crystal	space group	functional	result
MgVPd₆	P4/mmm, No. 123	DFT-r2SCAN	(ρλ)_max (worst transport axis) 23.0 ×10⁻¹⁶ Ω m²
Zr₄IrCu	P4/mmm, No. 123	DFT-r2SCAN	(ρλ)_max (worst transport axis) 29.6 ×10⁻¹⁶ Ω m²; degree of transport spin polarisation 4 %
NbPS	Immm	DFT-r2SCAN	(ρλ)_max (worst transport axis) 49.1 ×10⁻¹⁶ Ω m²
Sr₅Ca₂Sn₃N₂	Cmmm, No. 65	DFT-r2SCAN	(ρλ)_max (worst transport axis) 417 ×10⁻¹⁶ Ω m²
Sc₄Nb₂Ge₃C₃	C2/c, No. 15	DFT-r2SCAN	(ρλ)_max (worst transport axis) 54.8 ×10⁻¹⁶ Ω m²
Ca₃Au₂Zn	P4/mmm, No. 123	DFT-r2SCAN	(ρλ)_max (worst transport axis) 10.1 ×10⁻¹⁶ Ω m²
Ca₂Pt₄Sn₃	Cmce, No. 64	DFT-r2SCAN	(ρλ)_max (worst transport axis) 20.3 ×10⁻¹⁶ Ω m²
Sm₄Fe₃B₆	C2/m, No. 12	DFT-r2SCAN	(ρλ)_max (worst transport axis) 77.4 ×10⁻¹⁶ Ω m²
Au2ZnGa	C2/c	DFT-r2SCAN	(ρλ)_max (worst transport axis) 12.7 ×10⁻¹⁶ Ω m²
Zr₂V₃Si	P6₃/mmc, No. 194	DFT-r2SCAN	(ρλ)_max (worst transport axis) 27.7 ×10⁻¹⁶ Ω m²; degree of transport spin polarisation 14 %
HfCuZnSn	Pmmm, No. 47	DFT-r2SCAN	(ρλ)_max (worst transport axis) 16.3 ×10⁻¹⁶ Ω m²
KLiFe₂P₂	P4mm, No. 99	DFT-r2SCAN	(ρλ)_max (worst transport axis) 220 ×10⁻¹⁶ Ω m²
ordered ZnGa₂.₅Al₂.₅	C2/m, No. 12	DFT-r2SCAN	(ρλ)_max (worst transport axis) 10.7 ×10⁻¹⁶ Ω m²
MgGa₃Al	Cmce, No. 64	DFT-r2SCAN	(ρλ)_max (worst transport axis) 15.3 ×10⁻¹⁶ Ω m²
HfPt5Zn4	P4/mmm	DFT-r2SCAN	(ρλ)_max (worst transport axis) 19.2 ×10⁻¹⁶ Ω m²
Ca₂AgAl₃	P6₃/mmc, No. 194	DFT-r2SCAN	(ρλ)_max (worst transport axis) 28.4 ×10⁻¹⁶ Ω m²